First-principles data

Gd2W4O15 in P-1 by r²SCAN -> energy above the convex hull 29 meV/atom, E_coh per atom 6.64 eV per atom, ρ 6.86 g/cm³, DFT+SOC formation energy -2.697 eV per atom
BeCdS2 in Pna21, no. 33 by r²SCAN -> G-modulus 34.5 GPa, tensile modulus 90.0 GPa, Poisson's ratio ν 0.30, ρ 4.03 g/cm³, bulk modulus 76.2 GPa, universal anisotropy index A^U 0.19
Zn2CuMg2 in Cmc21, no. 36 by r²SCAN -> volume-specific absorption cross-section σ_abs/V of a small sphere in H₂O (400–700 nm) 9.5 μm²/μm³, volume-specific absorption cross-section σ_abs/V of a small sphere in H₂O (700–1350 nm) 2.2 μm²/μm³
ordered Sr0.2Ca0.8O in C2/m, no. 12 by HSE06 -> computed band-gap energy 5.16 eV
Ir2NiMn in I4/mmm, no. 139 by r²SCAN -> magnitude of e²qQ/h at the Ni site 3.26 MHz, highest Ni NQR frequency 1.63 MHz
Al2CuLi3O6 in C2/m, no. 12 by r²SCAN -> mean Cu spin magnetic moment including the spin polarization it induces 2 μ_B
Sr2Pd6ZnAs in C2/m by r²SCAN -> perceptual lightness L* 77, colour parameter a* 0.00, CIELAB yellow-blue coordinate b* 0.00, metric chroma C*_ab 0.00
MoVSe2S2 in P-6m2, no. 187 by r2SCAN+rVV10 -> worst-axis ρ_0λ 646 ×10⁻¹⁶ Ω m², transport spin polarization P_t 47 %
Sr3Al2As4 in C2/c by r2SCAN+rVV10 shifted to the HSE06 gap -> n(589 nm) at 41° from c 3.14, real part of the refractive index at 589 nm with the electric field 41° off the a axis 3.28, b-axis refractive index at 589 nm 3.37
Ca2Au5Ga3 in Cmc21 by r²SCAN -> average Bader volume of Ca 13.2 Å³, average Bader volume of Au 24.7 Å³, average Bader volume of Ga 15.8 Å³
TiFeIr2 in P4/mmm by HSE06 -> computed band-gap energy 0.00 eV
Cm2SeF4 in R-3m by r²SCAN -> EFG V_zz (Se) -1.41 ×10²¹ V/m², EFG asymmetry parameter η at the Se site 0.00